{"formula": "Na2ThSb2", "sg": "P-3m1", "xc": "DFT (r2SCAN)", "V/N [Å^3/atom]": 31.8}
{"formula": "rhombohedral MoO3", "sg": "R-3c", "xc": "DFT (r2SCAN)", "magnetic moment per atom [μB/atom]": 0.00}
{"formula": "hexagonal Li2S2", "sg": "P63/mmc", "xc": "r2SCAN+rVV10 with independent particles and HSE06's gap, where absorption reaches 1 per μm", "remark": "by direct transitions alone, 0.08 eV above the indirect gap", "optical absorption edge taken at α = 1 μm⁻¹ [eV]": 2.16}
{"formula": "trigonal NiNaSb2", "sg": "P-3m1", "xc": "phonons alone in r2SCAN, at 300 K", "electronic mean free path ℓ at room temperature calculated with r²SCAN [nm]": 12.6}
{"formula": "orthorhombic Al9Os3Y2", "sg": "Cmcm", "xc": "a learned potential, Reuss's bound at 300 K, on a structure that the potential relaxed and DFT didn't", "MLFF Reuss bound on the bulk modulus at room temperature [GPa]": 127.1}
{"formula": "orthorhombic ZrO5S", "sg": "Cmc21", "xc": "r2SCAN+D4", "computed smallest direct gap [eV]": 4.56}
{"formula": "hexagonal ZnKAs", "sg": "P-6m2", "xc": "hybrid DFT (HSE06)", "computed smallest direct gap [eV]": 1.17}
{"formula": "V2CAs MAX phase", "xc": "phonons alone in r2SCAN, at 300 K", "300 K mean free path of conduction electrons [nm]": 4.4}
{"formula": "A15 HgTi3", "sg": "Pm-3n", "xc": "DFT (r2SCAN)", "width of the spectral range with hyperbolic behavior [eV]": 0.00, "CIELAB chroma": 11, "L*": 83, "a* (+ red, − green)": -2, "CIELAB b*": 11, "minimum principal-axis plasma energy ħω_p,min [eV]": 2.52}
{"formula": "Rb2Se3", "sg": "Cmc21", "xc": "r2SCAN+rVV10", "theoretical density [g/cm³]": 4.10, "decomposition energy (negative if stable) [meV per atom]": -39, "cohesive energy (E_coh) [eV/atom]": 2.92}
{"formula": "orthorhombic VTaAg2O6", "sg": "Pmc21", "xc": "DFT (r2SCAN)", "magnetic moment per atom [μB/atom]": 0.00}
{"formula": "rhombohedral ZrCl3", "sg": "R-3c", "xc": "DFT (r2SCAN)", "minimum principal-axis plasma energy ħω_p,min [eV]": 0.10, "planar-surface αs [%]": 69, "Q_LSP (−ε′/ε″) at 633 nm": 0.00, "reflectance R at λ = 633 nm [%]": 36, "luminous transmittance in daylight (10 nm film) [%]": 98}